[DFT-r2SCAN] wurtzite AlN (P63mc, No. 186), P_Al defect, total magnetization (μB): 0 for q = 0, 1 for q = -1 (remark: one charge is never the lowest (negative U); such barriers missed their lab check, and real ones can be far lower): classical thermal barrier for electron capture from the 1D configuration-coordinate model, starting charge state 0 = 0.23 eV
[rev-vdW-DF2] (101)-oriented alpha-cristobalite SiO2 with 4.9 Q3 Si-OH surface sites per nm², band of the O-H stretch of OH bonded to Zr (the highest in wavenumber of 3 such; one mode per cell) at the reacting site before the step Zr-O-H* + Hf(NMe2)4 → Zr-O-Hf(NMe2)3* + HNMe2 (earlier: ZrCl4 binds at O-H and loses Cl as HCl, then H2O replaces the grafted group's Cl with OH, releasing HCl (three times)), cell area 1.6 nm²: mean length of the bonds involved in the stretch = 0.965 Å
[rev-vdW-DF2] chemisorbed P on stepped Ir(211), lowest-energy site at a coverage of 1.4 P/nm²: lowest of the three P normal-mode frequencies in a rigid host = 185 cm^-1, middle of three vibrational eigenfrequencies with only the P atom free to move = 227 cm^-1, P local vibrational mode (LVM) frequency, highest of three, host frozen = 295 cm^-1
[DFT-r2SCAN] Si dangling bond bonded to two Si atoms and one O atom near the SiO2/strained Si0.75Ge0.25(001) interface, Si0.75Ge0.25 at the in-plane lattice constant of Si, 0.7 Å into the Si0.75Ge0.25 from interface 2, total charge 0, reaction: Si• + H2 → Si-H + H (remark: one path at one site in one model; the same calculation in HSE06 missed its lab check): asymptotic reaction energy (separated reactants to separated products) = 1.31 eV
[rev-vdW-DF2] bare rutile SnO2(110), ordered monolayer of the phosphonic acid C4H11O3P (R-PO(OH)2 → RPO3H* + H*, R = butyl, H* on a surface anion), 4.66 molecules per nm², 2 per cell (remark: sensitive to the slab's thickness; not every molecule is bonded to the surface; protons moved, so the layer isn't quite the equation's product): number of gauche dihedrals in the tail chains = 0 per cell, avg. no. of bonds to substrate = 1 per molecule, average adsorbate–substrate bond length d(O–Sn) = 2.12 Å
[DFT-r2SCAN] Si3N4 (amorphous, rearranged, with NH2 and NH), one impact of a neutral 5 eV O atom, incident along the normal, aimed at a point 0.1 Å from the highest Si atom, on a line that passes 0.60 Å from H 0.7 Å above the top and 0.66 Å from N at the top, slab at 0 K (remark: not checked against measurements; a longer run might end differently; one trajectory, not a mean; a learned potential made the glass): lasting energy change of the relaxed slab holding the O and whatever left it, at rest, relative to the untouched slab and the free projectile = -2.31 eV
[DFT-HSE06] HfO2 (Pca21), Ti on Hf's site, charge -1, spin 1/2, about C1 symmetry, nucleus: O with 2 Hf at 2.01 to 2.10 Å and 1 Ti at 2.11 Å, 2.11 Å from the atom with the most spin (remark: the electron may be partly the host's own): smallest-magnitude principal value of the ¹⁷O hyperfine tensor = 0.15 MHz, principal component of A(¹⁷O) with the second-largest magnitude = 4.44 MHz, principal component of A(¹⁷O) with the largest absolute value = 4.61 MHz, core contribution to the ¹⁷O Fermi contact term = -0.14 MHz
[PBEsol on HSE06 geometries] SiO2 layer on the (110) surface of silicon, interstitial O (charge 0; 0.7 Å into the Si from the interface; nearest its centre are O at 0.0 Å, Si at 1.6 Å and Si at 1.6 Å) in a stack (remark: atoms' shifts narrowly missed their lab check; one small model of the interface): defect-induced Si 2p BE shift without final-state effects (one atom 1.6 Å from the defect center, lower signed value of the 2 site types there) = 0.07 eV, initial-state ΔBE(Si 2p) due to the defect (single atom, higher ΔBE of 2 site types 1.6 Å from defect center) = 0.41 eV, defect-induced O 1s BE shift in the initial-state approximation (one atom, 2.5 Å from the defect center) = -0.08 eV, defect-induced Si 2p BE shift in the initial-state approximation (one atom, 2.8 Å from the defect center) = -0.13 eV, defect-induced Si 2p BE shift in the initial-state approximation (one atom, 3.0 Å from the defect center) = -0.26 eV, defect-induced Si 2p BE shift in the initial-state approximation (one atom, 3.1 Å from the defect center) = -0.15 eV
[r2SCAN on r2SCAN+rVV10 geometries] Si(100)-(2×1), with one Br on each dimer atom, O atom (in Cl2MoO2; bonded to Mo) of reacted MoO2Cl2 (turned into BrCl2MoO2 (with Br from the slab, on Si)), coverage 0.85 per nm² (remark: other products may be lower; less sure, as electrons probably drifted into a level that the hole pulls down): final-state partial charge on O from Bader analysis, including the charge of the core hole = -0.49 e, ΔN_Bader of the adsorbate (core-hole state minus ground state, overestimates charge transfer) = 0.63
[B3LYP-D4/C-PCM] third transition state in the aqueous cleavage of the Si-N bond of Si(NH2)F2-N(SiH3)2 (a cluster model of silicon nitride) by H3PO4 with H3O⁺, 3 further explicit waters, etchant at 1 mol/L, its parts already together, associative path; at this point: H transfer: interatomic distance r(Si-N) for the bond to the departing group = 1.865 Å, imaginary-mode frequency ν_i (magnitude) = 995 cm^-1
[a collision-limit estimate on r2SCAN-D4//PBE0-D3(BJ)] the gas-phase reaction Cr(CO)5(NCMe) → Cr(CO)4(NCMe) + CO, NCMe: acetonitrile (remark: not checked against measurements): log10 of the upper-bound first-order rate constant (s⁻¹) in the high-pressure limit at 200 °C = 0.1, log10 of the upper-bound first-order rate constant (s⁻¹) in the high-pressure limit at 300 °C = 3.3, log10 of the upper-bound first-order rate constant (s⁻¹) in the high-pressure limit at 400 °C = 5.6
[DFT (LDA)] tetragonal (P42/nmc) HfO2 with Ba on 6.25% of the cation sites and W on 6.25% of the cation sites, stress-free, one quasi-random Hf28Ba2W2O64 cell (remark: the same calculation in r2SCAN+rVV10 missed its lab check; the tetragonal cell is distorted, and is tetragonal only on average): mean strain-clamped static permittivity, electronic plus ionic = 38.4, lowest principal clamped static permittivity ε^S = 24.5, intermediate principal low-frequency dielectric constant at constant strain, ionic plus electronic = 39.2, largest principal low-frequency dielectric constant, clamped (fixed strain) = 51.6
[ωB97M-V/C-PCM//B3LYP-D4] aqueous reaction Si(OH)3-OH + HF2⁻ (Si–O bond scission), 6 additional explicit waters, etchant concentration 1 mol/L, associative mechanism, alternative to the lowest-energy path located (remark: this method missed its lab check): ΔG‡(25 °C, largest rise from reactants or any earlier minimum) = 58.2 kJ/mol
[r2SCAN+rVV10] a-GeSe2, one Xe atom, at rest in the lowest-energy site of one cell, centered 3.31 Å from the nearest atom of the pristine glass, shortest contact Xe–Se 3.61 Å (remark: a learned potential made the glass): net charge on the Xe atom by Bader partitioning = 0.00 e, largest atomic displacement u_max (glass atoms only) = 0.35 Å, energy cost of deforming the glass = 0.12 eV
[DD-PBE0 on HSE06 geometries] monoclinic Ga2O3, K_Ga defect, charge +1, spin 3/2, on the Ga site with 4 O at a mean 1.84 Å, about C1 symmetry, nucleus: K with 6 O at 2.22 to 3.22 Å, part of the defect, 2.22 Å from the atom with the most spin (remark: a lower, rearranged state exists; the isotropic part lacks core polarization): ³⁹K isotropic hyperfine parameter a = 9.36 MHz, b for ³⁹K (A∥ = a + 2b) = 2.05 MHz
[harmonic transition-state theory on rev-vdW-DF2] reaction Rh(EtCp)(chd)* → Rh(EtCp)* + chd* on Rh(111) precovered with 10.2 H per nm², 1.57 nm² cell, chd: 1,3-cyclohexadiene (remark: this method missed its lab check on clean surfaces' barriers; DFT didn't follow the whole path; may be too fast, as any rise to the separated fragments isn't counted): log10 of the forward rate coefficient in s⁻¹ at 200 °C = -12.0, log10 of the forward rate coefficient in s⁻¹ at 300 °C = -8.1, log10 of the forward rate coefficient in s⁻¹ at 400 °C = -5.3, log₁₀ of the reaction probability per gas-surface collision at 300 °C, without blocking by the layer = -14.5
[DFT-r2SCAN] alpha-GaN, (B_Ga + Mn_Ga) complex, charge -1, C1 symmetry, local vibrational mode: the 2nd highest of 7 (remark: may lie within the host's longitudinal optical band): harmonic vibrational frequency = 761 cm^-1, harmonic local-mode frequency with boron-10 substituted for the defect's boron-11 atom = 772 cm^-1
[detailed balance with unit sticking on optB88-vdW//rev-vdW-DF2] AlHI2 adsorbed on Al/Cu-terminated θ-CuAl2(101) (remark: the same calculation in rev-vdW-DF2 missed its lab check on binding energies): log10 of the desorption rate constant in s⁻¹ at 200 °C = -1.2, log10 of the desorption rate constant in s⁻¹ at 300 °C = 1.9, log10 of the desorption rate constant in s⁻¹ at 400 °C = 4.0
[RPBE on rescaled rev-vdW-DF2 geometries] subsurface interstitial Cl under the Mo(111) surface, 1.9 Cl atoms/nm², most stable site 2.15 to 4.3 Å deep (remark: the same calculation in rev-vdW-DF2 missed its lab check on pure metals): energy change on inserting one Cl atom into the solid from gaseous HCl with evolution of ½ H2 gas (negative if energy is released) = 6.53 eV, E_rel with respect to Cl_ads = 8.21 eV
[DFT-HSE06] triply Ge-backbonded Ge dangling-bond defect with additional Cl close to where Al2O3 meets the (001) face of germanium, in the germanium, 0.3 Å away from interface 1 with Al2O3, top (001) face (remark: one site in one model; includes a wider rearrangement of the stack; the site was built around H, so may be tight; a lower structure may be missing; the passivant also bonds to other atoms; not checked against measurements): passivation energy relative to Cl2 molecules (negative if exothermic) with the Fermi level at Ge midgap = 0.13 eV, passivation reaction energy ΔE_r (products minus reactants, HCl source, 1/2 H2 by-product, E_F at mid-gap of Ge) = 1.11 eV
[DFT-r2SCAN] Si3Ge in the P-4m2 structure with 6.25% substitution of Ge by Be (7.5×10²⁰ cm⁻³), neutral dopants arranged periodically in an ordered alloy, fixed undoped r2SCAN cell, without spin-orbit interaction (remark: the same calculation in HSE06 missed its lab check): calculated ΔE_g (undoped host, same hole density, jellium background) = 0.031 eV, optical mass of the pristine host at the same hole density with compensating jellium = 0.376 m_e, unscreened plasma frequency ħω_p (undoped host, same hole density, compensating jellium) = 2.35 eV
[r2SCAN+rVV10] Pt(111)/w-Al0.67Sc0.33N(0001)/Pt(111) capacitor in short circuit, 8 cation planes thick, ordered alloy with zigzag chains of the rarer cation, fcc Pt strained to fit the film, abrupt single-domain model, polarized from bottom to top, with one N vacancy in the layer of cation plane 6 from the bottom, one per 55 Å², neutral cell, planes counted from the interface that the polarization points away from (remark: not checked against measurements): PDOS of cation plane 1 at the Fermi level = 0.020 per eV per cation, PDOS of cation plane 2 at the Fermi level = 0.0030 per eV per cation, PDOS of cation plane 3 at the Fermi level = 0.00035 per eV per cation, PDOS of cation plane 4 at the Fermi level = 0.00010 per eV per cation, PDOS of cation plane 5 at the Fermi level = 0.00036 per eV per cation, PDOS of cation plane 6 at the Fermi level = 0.00088 per eV per cation
[r2SCAN+rVV10] 1 ML H(fcc)/Ru(0001), Si atom (bonded to H and N, and to 3 Ru of the surface) of intact adsorbed SiH3(NMe2), 0.99 nm⁻² coverage: internuclear distance of the silicon-hydrogen bond = 1.49 Å, internuclear distance of the silicon-nitrogen bond = 1.76 Å, distance from Si to the nearest surface Ru atom = 2.37 Å, maximum Si–Ru bond distance to the substrate = 2.86 Å, z coordinate relative to the highest non-hydrogen atom of the slab without adsorbate = 2.2 Å
[r2SCAN+rVV10] Al(111) (clean surface), B atom (in B2H5; bonded to 4 H and B) of the adsorbed product of the step B2H6 → H* + B2H5* (B2H6 dissociates at its B-H bond), 0.91 nm⁻² coverage (remark: the product may have lower forms): minimum bond distance r_min(B–H) = 1.19 Å, longest B-H bond distance = 1.32 Å, bond length d(B-B) = 1.76 Å, z coordinate relative to the highest non-hydrogen atom of the slab without adsorbate = 3.6 Å
[DFT-r2SCAN] gallium zinc oxide (amorphous, 2 Ga per 1 Zn), Ga atom (bonded to 5 O; 3.81 Å from the defect) at interstitial H (charge -1; as a hydroxyl; nearest metals Ga at 2.5 Å, Zn at 2.5 Å, Ga at 2.5 Å, Ga at 2.7 Å and Ga at 2.8 Å) (remark: such values missed their lab check; a learned potential made the glass; metals trap two of the electrons; the sign means little, as η is near 1): ⁷¹Ga quadrupolar coupling constant C_Q = 17.9 MHz, asymmetry parameter η of the electric field gradient tensor = 0.99
[r2SCAN+rVV10] ZrN(100), initially unterminated, after 9.5 N/nm² were exchanged for 2 O each, removal of one surface atom as Zr(g), 0.84 nm² surface cell (remark: not checked against measurements; a rebuilt layer, which a real surface needn't reach; an upper bound; the slab may be too thin): energy of removal at the most favourable site found, using surface ligands where any are needed = 8.07 eV
[ωB97M-V//ωB97X-D3(BJ)] the gas-phase oxidative addition Pt(CH3)2(CO)2 + HI → PtH(CH3)2I(CO)2 (remark: this method missed its lab check on activation energies): ΔH‡(298 K) relative to separated reactants on the singlet surface = 79.2 kJ/mol
[binary-encounter-Bethe (BEB) theory on G0W0 levels//ωB97X-D3(BJ)] gaseous Ga(EtCp)Me, name: (ethylcyclopentadienyl)(methyl)gallium (remark: not checked against measurements): k_iz (Maxwellian, T_e = 2 eV) = 1.4e-15 m³/s, k_iz (Maxwellian, T_e = 3 eV) = 8e-15 m³/s, k_iz (Maxwellian, T_e = 5 eV) = 4.2e-14 m³/s, k_iz (Maxwellian, T_e = 10 eV) = 1.9e-13 m³/s
[r2SCAN on HSE06 geometries] tetragonal SrTiO3 (I4/mcm), Au on Ti's site, charge -2, spin 1/2, about C1 symmetry, nucleus: Ti with 6 O at 1.84 to 2.07 Å, 3.87 Å from the atom with the most spin (remark: not checked against measurements; this charge is never the stable one; some of the distortion may be the host's own): ⁴⁷Ti QCC = -26.9 MHz
[ωB97M-V//ωB97X-D3(BJ)] W(OH)2Br3···H2O precursor complex on the gas-phase protolysis pathway to W(OH)3Br2 + HBr, 2S+1 = 2 (remark: not checked against measurements; strong spin-orbit coupling is left out): enthalpy minus the summed enthalpies of the isolated reactants, all at 298 K = -73.8 kJ/mol
[B3LYP-D4/C-PCM] the intermediate in the aqueous cleavage of the Si-C bond of Si(OH)2F-CH2SiH3 (a cluster model of SiC or SiCO) by HF with H3O⁺, 3 further explicit waters, etchant at 1 mol/L, its parts already together, associative path; at this point: adduct: interatomic distance r(Si-C) for the bond to the departing group = 1.865 Å
[LAK on r2SCAN geometries] gallium zinc oxide (amorphous, 1 Ga per 2 Zn), Zn atom (bonded to 4 O; 4.00 Å from the defect) at an O vacancy holding two H (charge 0; as two H on metals; the missing O was bonded to 1 Ga and 3 Zn; nearest metals Zn at 2.0 Å, Ga at 2.2 Å, Zn at 2.3 Å, Zn at 2.3 Å and Ga at 3.3 Å) (remark: such values missed their lab check; a learned potential made the glass): ⁶⁷Zn C_Q = -12.5 MHz